Formula & Symmetry & Functional & Result \\
\hline
NpCd11 & Pm-3m & r2SCAN meta-GGA & states at the Fermi level 0.28 per eV per atom \\
Zr6CoIn2 & P-62m & r2SCAN meta-GGA & magnetisation 0.097 T; spin polarisation at Fermi level -7 % \\
SrMg2IrGa & P4/mmm & r2SCAN meta-GGA & states at the Fermi level per eV per atom of its element (Sr 4d) 0.67; states at the Fermi level per eV per atom of its element (Ir 5d) 0.28; states at the Fermi level per eV per atom of its element (Ga 4s) 0.005; states at the Fermi level per eV per atom of its element (Ga 4p) 0.26 \\
Ta5W4Ru & P4/mmm & r2SCAN meta-GGA & formation energy -0.20 eV per atom \\